Calculated properties

compound & system & theory & remark & result \\
\hline
OH-terminated α-cristobalite SiO₂(101) with 4.9 single Si-OH groups per nm² & band of the antisymmetric C-H stretch of CH3 bonded to N (the higher in wavenumber of 2 such; 5 modes per cell) at the reacting site after the step Mg-O-H* + Hf(NMe2)4 → Mg-O-Hf(NMe2)3* + HNMe2 (earlier: MgCp2 binds at O-H and loses Cp as CpH, then H2O replaces the grafted group's Cp with OH, releasing CpH), 1.6 nm² cell & rev-vdW-DF2 & the product may have lower forms & mean internuclear distance r of the bonds taking part in the stretch 1.103 Å \\
otherwise H-terminated Si(110) & band of the Si-H stretch of SiH bonded to Ge and two Si (one mode per cell) at the reacting site after the step AsH3(g) → AsH2* + H* (at two bonded surface atoms (bare Ge and bare Ge)), 1.3 nm² cell & PBEsol & the product may have lower forms & mean internuclear distance r of the bonds taking part in the stretch 1.509 Å \\
adsorbate-free β-Si₃N₄(0001) surface & band of the antisymmetric C-H stretch of CH3 bonded to N (the highest in wavenumber of 3 such; one mode per cell) at the reacting site after the step SiMe3(NMe2) → SiMe3* + NMe2*, 1.5 nm² cell & rev-vdW-DF2 & the product may have lower forms & mean internuclear distance r of the bonds taking part in the stretch 1.097 Å \\
amorphous InGaZnO4 with 6.9 OH per nm² & band of the Zn-O stretch of O bonded to two Ga and two Zn (mixed with the Zn-C stretch of CH2 bonded to C and Zn; one mode per cell) at the reacting site before the step O-H* + O-ZnEt* → (O)2Zn* + C2H6 (earlier: ZnEt2 binds at O-H and loses Et as C2H6), 1.2 nm² cell & PBEsol & one small patch, and a learned potential made the glass & mean internuclear distance r of the bonds taking part in the stretch 1.922 Å \\
a-HfO₂ (6.7 OH/nm²) & band of the symmetric Mo-O stretch of O bonded to Hf and Mo (mixed with the bend of OH bonded to two Hf; 2 modes per cell) at the reacting site after the step O-H* + MoO2Cl2 → O-MoO2Cl* + HCl, 1.2 nm² cell & rev-vdW-DF2 & one small patch, and a learned potential made the glass; the product may have lower forms & mean internuclear distance r of the bonds taking part in the stretch 1.796 Å \\
Ru(0001), with a quarter layer of O in hcp hollows (2×2) & band of the symmetric C-H stretch of CH3 bonded to C (one mode per cell) at the reacting site after the step Pt(MeCp)Me3 → Pt(MeCp)Me2* + Me*, 1.0 nm² cell & r²SCAN+rVV10 & the product may have lower forms & mean internuclear distance r of the bonds taking part in the stretch 1.094 Å; k∥ (Cartesian, interatomic, along the bond) 29.6 eV/Å² \\
clean Rh(111) surface & band of the Rh-O stretch of O bonded to C and Rh (one mode per cell) at the reacting site after the step CoCp(CO)2 → Co(C5H5)(CO)* + CO*, 1.0 nm² cell & PBEsol & the product may have lower forms & mean internuclear distance r of the bonds taking part in the stretch 2.152 Å \\